Computed values

formula & symmetry & theory & density of states within about 0.2 eV of the Fermi level [states/eV per atom] \\
\hline
ZnHfNbC & P2/m & GGA-PBEsol & 0.571 \\